DFT results

We ran HISS on ordered ZnSn0.5Si0.5N2 (No. 31) and found that its theoretical electronic band gap at the HISS level is 3.40 eV and its theoretical HISS minimum direct gap minus fundamental gap is 0.00 eV.